Q: What does r²SCAN give for Rb2KRhF6 (Fm-3m, #225)?
A: The K0 is 43 GPa.

Task: estimate the r²SCAN result for Y3Pt5 (Cmmm, #65).
Answer: absorption cross section per unit volume of a small sphere in water from 400 to 700 nm 18 μm²/μm³ and absorption cross section per unit volume of a small sphere in water from 700 to 1350 nm 4.6 μm²/μm³

Task: estimate the r²SCAN+U result for NaCa3MgFeSi4O14 (P1).
Answer: V/N 12.8 Å³ per atom

Task: estimate the r²SCAN result for Y2Pt3GaSn4 (P-4m2, #115).
Answer: Im ε_inter at ħω = 0.5 eV 38, Im ε_inter at ħω = 0.75 eV 29, Im ε_inter at ħω = 1 eV 24, Im ε_inter at ħω = 1.25 eV 21, Im ε_inter at ħω = 1.5 eV 27 and Im ε_inter at ħω = 2 eV 21

Q: What does r²SCAN+rVV10 give for Cs2CeAs2O6 (C2/m, #12)?
A: The Cs 5p electron count per atom (filled states) is 5.9, the cesium 5p band centre (filled states only, valence band top at zero) is -7.40 eV, the Ce 5d electron count per atom (filled states) is 1.5, the cerium 5d band centre (filled states only, valence band top at zero) is -3.59 eV, the Ce 4f electron count per atom (filled states) is 0.9 and the cerium 4f band centre (filled states only, valence band top at zero) is -1.81 eV.

Q: What does r²SCAN give for Zr2PdCu (P4/mmm, #123)?
A: The formation enthalpy is -0.34 eV per atom.

Q: What does r²SCAN+U+rVV10 give for TiV2Cl6 (C2/m, #12)?
A: The net magnetic moment μ is 0.00 μB per atom.

Q: What does r²SCAN give for Na2MgNpS4 (P2/m, #10)?
A: The V/N is 21.6 Å³ per atom.

Task: estimate the HSE result for V2Rh9Ir (P4/mmm).
Answer: calculated band gap 0.00 eV

Task: estimate the r²SCAN result for Y3Ag4Al2 (C2/m).
Answer: V/N 21.8 Å³ per atom

Task: estimate the r²SCAN+rVV10 result for C8H14Br2N2O2 (P2_1/c, #14).
Answer: valence-band separation Ev1 − Ev2 0.00 eV

Q: What does r²SCAN+U give for Mg2NiWO6 (R3)?
A: The m*_DOS (electrons) is 11 mₑ, the Nc at 300 K is 9.2e+20 cm^-3, the energy distance to the next-lowest conduction band with the same spin orientation is 0.05 eV, the hole effective mass mh* is 5.6 mₑ, the valence-band density-of-states effective mass is 11 mₑ and the VB effective density of states at 300 K is 9.5e+20 cm^-3.